compound & space group & case & observed & functional & remark & result \\
\hline
rhombohedral MgCu₂Zn₂O₅ & R3m, #160 & - & - & DFT (PBE) & - & density 4.977 g cm⁻³; mean nearest-neighbour distance 1.972 Å; cell length a 3.248 Å; length of lattice vector c 39.69 Å; Cu-site bond length averaged over the 4 nearest neighbours 1.988 Å \\
SrGaAlTe4 & I222 & - & - & MACE-MPA-0 (machine-learned potential) & without LO-TO splitting & top zone-centre optical mode 292 cm-1 \\
tetragonal ordered Hg₀.₅Cd₀.₅S & P4/mmm, #123 & - & - & DFT (PBE) & - & density of states N(E) averaged over approximately E_F ± 0.2 eV 0.253 states/eV per atom; average v_F 5.202 10⁵ m/s \\
HfTaMoC3 & C2/c & -2% uniaxial strain along [010] & - & DFT (PBE) & - & maximum first-shell C–neighbour separation r_max 2.275 Å; average transverse strain 0.490 % \\
4H-silicon carbide & - & ε_biax = -1% in the (0001) plane & unstrained SiC (3C, F-43m): smallest direct gap = 6.0 eV (298 K) & WC & - & calculated direct band gap 3.236 eV \\
hcp cobalt & - & ε_biax = +2.4% in the (0001) plane & unstrained Co (P63/mmc): saturation moment per atom = 1.71 μB (298 K) & DFT-LDA & - & net magnetization 1.54 μB/atom \\
Cd & P6/mmm & - & - & DFT (PBEsol) & doubtful & average v_F 13.19 10⁵ m/s \\
trigonal CrMoN₂ & P3̄m1, #164 & ε_biax = -1% in the (101̄0) plane & - & SevenNet-l3i5 (machine-learned potential) & - & atomic volume 9.4 Å3/atom \\